{"compound": "m-HfO2(-111) fluorinated to 18.3 F atoms/nm²", "system": "one impact of a neutral 50 eV Ar atom, incident along the normal, on a line that passes 1.14 Å from F 1.0 Å above the top and 1.30 Å from Hf 0.5 Å below the top, slab at 0 K", "method": "r2SCAN molecular dynamics", "remark": "not checked against measurements; one trajectory, not a mean", "relaxed depth of the Ar that stays (below the host's highest atom, negative above it) [Å]": 1.5, "distance from the Ar that stays to the nearest O atom (after relaxing) [Å]": 2.51, "number of the slab's bonds left broken (between the atoms that remain, after relaxing)": 4, "number of new bonds in the slab (between the atoms that remain, after relaxing)": 3}
{"compound": "NiCp(NO) adsorbed on Ni/Si-terminated NiSi(010) (axes b < a < c)", "method": "optB88-vdW//rev-vdW-DF2", "remark": "the same calculation in rev-vdW-DF2 missed its lab check on binding energies", "harmonic free energy of adsorption at 10 Pa (200 °C) [eV]": -1.61, "harmonic free energy of adsorption at 10 Pa (300 °C) [eV]": -1.34, "harmonic free energy of adsorption at 10 Pa (400 °C) [eV]": -1.07}
{"compound": "clean (110) facet of W", "system": "reaction Mo(cht)(CO)3 → C10H7MoO3* + H* (by C-H scission; Mo(cht)(CO)3 = tricarbonyl(cycloheptatriene)molybdenum) at a full inhibitor layer of acetic acid (bound by AcOH → C2H3O2* + ½ H2; 7.4 per nm²), at a gas pressure of 10 Pa, in a 1.48 nm² simulation cell", "method": "transition-state theory on optB88-vdW//r2SCAN+rVV10", "remark": "not checked against measurements; from a constrained structure, not a true saddle; the final products' energy is unknown; the inhibitors move aside, over an unknown barrier; with estimated vibrations", "log10 of the net rate per site in s⁻¹, ignoring competing reactions (150 °C)": -83.0, "log10 of the net rate per site in s⁻¹, ignoring competing reactions (250 °C)": -68.0, "log10 of the net rate per site in s⁻¹, ignoring competing reactions (350 °C)": -57.8}
{"compound": "gas-phase negative ion formation via e⁻ + SOF4 → SF4⁻ + O", "method": "r2SCAN-D4//ωB97X-D3(BJ)", "remark": "not checked against measurements", "thermochemical threshold energy at 0 K [eV]": 1.97}
{"compound": "germanium-doped rocksalt AlN, dopant site fraction 6.25%, compensating cation-vacancy site fraction 2.08%", "system": "cell and ions relaxed to zero stress, single Al44Ge3N48 SQS cell", "method": "PBEsol", "remark": "not checked against measurements", "lattice constant a [Å]": 4.054}
{"compound": "Cl⁻ production by DEA to gas-phase HfCl2 with HfCl as the neutral fragment", "method": "ωB97M-V//ωB97X-D3(BJ)", "remark": "not checked against measurements", "thermochemical threshold energy at 0 K [eV]": 1.67}
{"compound": "zinc-blende Si0.5Ge0.5", "system": "hydrogen in an interstitial position next to hydrogen in an interstitial position, an ordered alloy, charge 0, C2v symmetry, local vibrational mode: the 4th highest of 4, mainly a rattling of the whole H2 molecule", "method": "r²SCAN", "harmonic wavenumber [cm-1]": 662, "harmonic wavenumber (D in place of H at both of the defect's H) [cm-1]": 478}
{"compound": "cubic RhAl", "space_group": "Pm-3m, No. 221", "system": "fluorine in an interstitial position", "method": "PBEsol + defect scattering theory", "remark": "not checked against measurements", "residual resistivity in the dilute limit [μΩ cm per at.%]": 7.67}
{"compound": "amorphous SiO2 with 4.1 OH per nm²", "system": "reaction [C6H4N3]* + HfCl4 → Cl* + [C6H4N3]HfCl3 at a full inhibitor layer of benzotriazole (bound by benzotriazole + OH* → C6H4N3* + H2O; 2.1 per nm²), 1.45 nm² cell, gas at 10 Pa", "method": "transition-state theory on HSE06-D3(BJ)//r2SCAN+rVV10", "remark": "not checked against measurements; an unconfirmed saddle; one patch of a glass that a learned potential made; the slab has a lower form; with estimated vibrations", "log10 of the rate constant of the reaction from the adsorbed state in s⁻¹ (250 °C)": -2.1}
{"compound": "AlF3(ads) → AlF2(ads) + F(ads) on the Ru(0001) surface", "method": "rev-vdW-DF2", "remark": "this method missed its lab check", "activation barrier from the adsorbed reactant [eV]": 1.00, "energy of the transition state relative to the gas-phase reactant [eV]": -0.55}
{"compound": "gas-phase EI fragmentation WOI + e⁻ → [WI]⁺ + O + 2e⁻", "method": "B2GP-PLYP-D3(BJ)//ωB97X-D3(BJ)", "remark": "not checked against measurements", "thermochemical threshold energy at 0 K [eV]": 15.20}
{"compound": "a 5-atom Ta cluster on monolayer MoS2", "system": "lowest form found, unreacted with the surface", "method": "r2SCAN+rVV10", "remark": "this method missed its lab check; a much lower form may have been missed; rests on an intact structure that is metastable against reacting with the surface", "energy to split into adsorbed clusters of 3 and 2 atoms [eV]": 4.47}